We ran r2SCAN+rVV10 on the reaction SiH2CH3* + H* → SiH2* + CH4(g) (elimination from an adsorbed fragment; the group's CH3 leaves with the other site's H) at the two atoms of one dimer (Ge-SiH2CH3 and Ge-H) on otherwise hydrogen-covered germanium (001)-(2×1) surface (2.56 nm² cell) (remark: not checked against measurements) and found that its Ea from the start of the path is 2.51 eV. We ran rev-vdW-DF2//r2SCAN+rVV10 on the etch step (*N)SiF3 + HF(g) → *NH + SiF4(g) (HF breaking the last Si-N back bond, with a neighbouring group of the surface as the proton's relay; once the site has reacted with 2 HF; the site also has a dative bond to *NH2) on amorphous Si3N4 functionalized with NH2 (4.3/nm²) and NH (4.3/nm²) (at the Si that starts bonded to F at 1.61, F at 1.61, F at 1.63, N at 1.73 and N at 2.15 Å, whose 1.73 Å bond breaks, 1.16 nm² cell) (remark: r2SCAN+rVV10 missed its lab check on barriers; a barrierless path may exist; a lower path may exist; its edge-sharing tetrahedra may be unusually reactive; one patch of a glass that a learned potential made; one site of one small amorphous model; the saddle covers only part of the step; the surface is metastable, as it has a lower form) and found that its activation energy from the adsorbed state is 2.16 eV, its transition-state energy relative to the separated reactants is 1.32 eV and its activation energy Ea of the reverse reaction from an intermediate is 2.48 eV. We ran HSE06-D3(BJ)//r2SCAN+rVV10 with a CCSD(T) cluster correction on the etch step (*O)2Si(OH)2 + H2O(g) → (*O)Si(OH)3 + *OH (H2O breaking the Si-O back bond; once the site has reacted with 1 H2O) on (101) face of α-cristobalite SiO2 carrying 4.9 NH2 per nm² (1.63 nm² cell) (remark: r2SCAN+rVV10 missed its lab check on barriers; the surface is metastable, as it has a lower form) and found that its activation energy from the adsorbed state is 1.67 eV, its transition-state energy relative to the separated reactants is 1.20 eV and its backward barrier is 1.04 eV. We ran r2SCAN+rVV10 on the etch step (*Si)2(*SiH)SnH + H2O2(g) → (*Si)(*SiH)SnH(OH) + *Si(OH) (H2O2 breaking the Sn-Si back bond; Sn in place of the reacting Si atom) on Si(100)(2×1) with two H atoms per dimer (one on each Si) (1.18 nm² cell) (remark: this method missed its lab check on barriers; a lower path may exist; its electronic state is in doubt; the saddle may be that of another motion) and found that its activation energy from the adsorbed state is 0.93 eV, its transition-state energy relative to the separated reactants is 0.60 eV, its backward barrier is 4.46 eV and its overall activation energy (maximum energy increase from any state to any subsequent state) is 0.93 eV. When the etch step (*Ge)(*Si)(*SiH)GeF + HF(g) + H2O(g) → (*Ge)(*Si)GeF2 + *SiH2 + H2O(g) (HF breaking the Ge-Si dimer bond, with H2O as the proton's relay) on Si0.5Ge0.5(100)-(2×1), with one H on each dimer atom (at the Ge that starts bonded to F at 1.77, Si at 2.40, Si at 2.46 and Ge at 2.44 Å, whose 2.46 Å bond breaks, 1.22 nm² cell) is calculated with HSE06-D3(BJ)//r2SCAN+rVV10 (remark: r2SCAN+rVV10 missed its lab check on barriers; one random arrangement of the alloy), the activation energy from the adsorbed state is 1.54 eV, the transition-state energy relative to the separated reactants is 0.65 eV and the activation energy of the reverse reaction starting from the adsorbed products is 1.52 eV. When the etch step HF(g) → F (on 1 Zr) + H (on 1 O), with the surface's Zr-F and Zr-F formed, and O-Zr and Zr-F parted (HF splitting its H-F bond, starting over Zr and O) on fluorinated monoclinic ZrO2(-111) carrying 18.0 F per square nanometre (1.33 nm² cell) is calculated with HSE06-D3(BJ)//r2SCAN+rVV10 (remark: not checked against measurements; a higher saddle may lie on the way; the saddle covers only a later part of the step; the surface is metastable, as it has a lower form), the activation energy from the adsorbed state is 1.12 eV and the transition-state energy relative to the separated reactants is 0.46 eV. We ran HSE06-D3(BJ)//r2SCAN+rVV10 on the reaction O-Zr(NMe2)3* + H2O → O-Zr(NMe2)2(OH)* + HNMe2 (co-reactant's ligand exchange; following O-H* + Zr(NMe2)4 → O-Zr(NMe2)3* + HNMe2; the grafted Zr is bonded to two O of the surface) on monoclinic HfO2(-111) ALD starting surface with 2.3 terminal hydroxyls and 2.3 bridging hydroxyls (OH) per nm² (1.31 nm² cell) (remark: r2SCAN+rVV10 missed its lab check on barriers; the barrier may be largely the molecule's release from another site) and found that its activation energy from the adsorbed state is 1.40 eV, its transition-state energy relative to the separated reactants is 0.15 eV and its reverse reaction barrier relative to the adsorbed product state is 1.23 eV. We ran r2SCAN+rVV10 on the reaction O-H* + ZnMe2 → O-ZnMe* + CH4 (first ligand exchange) on hydroxylated rutile SnO2(110) (4.7 terminal OH nm⁻², 4.7 bridging OH nm⁻²) (1.29 nm² cell) (remark: this method missed its lab check on barriers; sensitive to the slab's thickness) and found that its activation energy from the adsorbed state is 0.37 eV, its transition-state energy relative to the separated reactants is -0.14 eV, its reverse reaction barrier relative to the adsorbed product state is 1.71 eV and its energetic span δE, max(Ej − Ei) with state j after state i, desorption included is 0.37 eV.